Task: estimate the PBE result for CdZn₅O₆ (#115) (with the lattice vectors of MgZn₅O₆).
Answer: electron effective mass 0.09 m₀

Q: What does GFN1-xTB (tight binding) give for Mo₄S₃Se₄Te (#8) (uniaxially strained by +0.8% along [010])?
A: The electron effective mass is 0.79 m₀.

Q: What does PBEsol give for YInAlGaO₆ (#146) ((0001) in-plane biaxial strain of +0.5%)?
A: The electron effective mass is 0.32 m₀.

Task: estimate the PBEsol+D3(BJ) result for In₂Al₂As₃Sb (#6).
Answer: electron effective mass 0.05 m₀

Task: estimate the GFN1-xTB (tight binding) result for SnSi₄C₅ (#160) (shear strain of +2.25% between the [1-100] and [0001] directions).
Answer: electron effective mass 0.67 m₀

Task: estimate the SCAN result for HfZrTi2O8 (P422) (-4.5% uniaxial strain along [110], other dimensions held) (remark: doubtful).
Answer: electron effective mass 3.38 m₀

Q: What does WC give for YSc2InN4 (P2/m)?
A: The electron effective mass is 0.27 m₀.

Task: estimate the GLLB-SC result for TiO2 (I41/amd) (on the lattice of HfO2).
Answer: electron effective mass 1.11 m₀
As measured, unstrained TiO2 (anatase, I41/amd) has an electron mass of 1 m_e (approximate).

Task: estimate the PBE+D3(BJ) result for Mg₂GeSiN₄ (#4).
Answer: electron effective mass 0.30 m₀

Q: What does GLLB-SC give for Mg3CdO4 (Cm) (at 6 GPa)?
A: The electron effective mass is 0.42 m₀.

Task: estimate the PBEsol result for HZO (#7) ((001) in-plane biaxial strain of -1.5%) (remark: doubtful).
Answer: electron effective mass 1.96 m₀

Q: What does PBE give for La₃ScO₆ (#146)?
A: The electron effective mass is 0.80 m₀.